DFT results

According to DFT-PBEsol, La3ScSe4O4 (C2) has a V/N of 19.0 Å³/atom.
According to DFT-PBEsol, the lutetium vanadium oxide LuVO4 (Cmcm) has a lowest zone-center optical phonon frequency (negative if imaginary) of 67.14 cm⁻¹, a mean high-frequency relative permittivity of 4.070 and a static refractive index n(0) averaged over directions of 2.017.